First-principles data

At the r2SCAN+rVV10 level, the band of the symmetric C-H stretch of CH3 bonded to C (3 modes per cell) at the reacting site after the step O-H* + Hf(NEtMe)4 → O-Hf(NEtMe)3* + HNEtMe on α-cristobalite SiO2(101) with 4.9 single silanols per nm² (1.6 nm² cell) (remark: such values missed their lab check in r2SCAN+rVV10; the product may have lower forms) shows a harmonic wavenumber (intensity-weighted mean) of 3012 cm-1, an anharmonic wavenumber (Morse estimate) of 2882 cm-1 and a harmonic wavenumber with D in place of H of 2164 cm-1.

According to DFT (r2SCAN), the complex formed by interstitial oxygen and interstitial oxygen in monoclinic hafnium(IV) oxide (P2_1/c, #14) (charge -2, C1 symmetry, local vibrational mode: the only one, mainly a stretch of O-O) (remark: its lab check passed, but had no case like this) has a harmonic wavenumber of 949 cm-1 and a harmonic wavenumber (¹⁸O in place of ¹⁶O at both of the defect's O) of 896 cm-1.

At the HSE06 at r2SCAN's lattice level, the complex formed by a vacancy on the gallium sublattice and a boron atom occupying a gallium lattice site in gallium mononitride (charge -3, C1 symmetry, local vibrational mode: the 2nd highest of 6 found about its light atoms, in a phonon gap) (remark: its lab check passed, but had no case like this; the defect has a further local mode, which wasn't calculated; further local modes may be missing) shows a harmonic wavenumber of 493 cm-1.

At the r2SCAN+rVV10 level, the band of the O-H stretch of weakly hydrogen-bonded OH bonded to Ge (2 modes per cell) at the reacting site after the step O-H* + SiMe3(NMe2) → O-SiMe3* + HNMe2 on Ge(100)-(2×1), with one OH and one H on each dimer, and every OH on the same side of the row (1.3 nm² cell) (remark: the product may have lower forms) shows a harmonic wavenumber (intensity-weighted mean) of 3669 cm-1 and a harmonic wavenumber with D in place of H of 2672 cm-1.

According to DFT (PBEsol), the band of the P-H stretch of PH2 bonded to Si (2 modes per cell) at the reacting site after the step PH3(g) → PH2* + H* (at the two atoms of one dimer (bare Si and bare C)) on Si(001)-2×1 surface without adsorbates (2.4 nm² surface cell) (remark: the product may have lower forms) has a harmonic wavenumber (intensity-weighted mean) of 2268 cm-1.

At the DFT (r2SCAN) level, the complex formed by interstitial gallium and an aluminum atom occupying a gallium lattice site in β-gallium sesquioxide (charge +1, at a 4-fold site of Ga, Cs symmetry, local vibrational mode: the only one) (remark: its lab check passed, but had no case like this; the structure may be metastable in r2SCAN) shows a harmonic wavenumber of 894 cm-1.

At the PBEsol at r2SCAN's lattice level, the complex formed by a hydrogen interstitial defect and a chlorine atom occupying a carbon lattice site in 4H-carborundum (4H polytype, charge +1, C1 symmetry, local vibrational mode: the 2nd highest of 3, a bend or wag of H across its bond to Si) shows a harmonic wavenumber of 1358 cm-1.

According to HSE06 at r2SCAN's lattice, C on O's site in monoclinic ZrO2 (P21/c) (charge +3, at a 3-fold site of O, C1 symmetry, local vibrational mode: the highest of 2) (remark: its lab check passed, but had no case like this) has a harmonic wavenumber of 1082 cm-1.

According to RPBE at r2SCAN's lattice, the complex formed by a hydrogen interstitial defect and a silicon atom occupying an arsenic lattice site in gallium monoarsenide (charge 0, nearly C3v symmetry, local vibrational mode: the highest of 6, mainly a stretch of Si-H) (remark: rough, as the stretch pulls hard on its neighbours) has a harmonic wavenumber (64-site cell, one k-point) of 2046 cm-1.

According to r2SCAN+rVV10, the band of the rock of CH3 bonded to C (the lower in wavenumber of 2 such; 2 modes per cell) at the reacting site after the step N-H* + Hf(MeCp)2Me(OMe) → N-Hf(MeCp)2(OMe)* + CH4 on β-Si3N4(0001) (NH2: 6.0 nm⁻², NH: 6.0 nm⁻²) (1.5 nm² surface cell) (remark: such values missed their lab check in r2SCAN+rVV10; the product may have lower forms) has a harmonic wavenumber (intensity-weighted mean) of 989 cm-1 and a harmonic wavenumber with D in place of H of 777 cm-1.

At the rev-vdW-DF2 level, the band of the Mo-F stretch of F bonded to Mo (mixed with the bend of OH bonded to two Al; the higher in wavenumber of 2 such; one mode per cell) at the reacting site before the step O-H* + O-MoF5* → (O)2MoF4* + HF (earlier: MoF6 binds at O-H and loses F as HF) on hydroxylated α-Al2O3(0001) (15.3 bridging OH/nm²) (1.4 nm² surface cell) (remark: such values missed their lab check in r2SCAN+rVV10) shows a harmonic wavenumber of 652 cm-1.

At the HSE06 at r2SCAN's lattice level, the complex formed by a vacancy on the indium sublattice and a nitrogen atom occupying an oxygen lattice site in indium gallium zinc oxide (P2/m, #10) (Ga and Zn ordered in rows, charge +4, C1 symmetry, local vibrational mode: the highest of 5) (remark: its lab check passed, but had no case like this; the structure may be metastable in r2SCAN) shows a harmonic wavenumber of 1581 cm-1.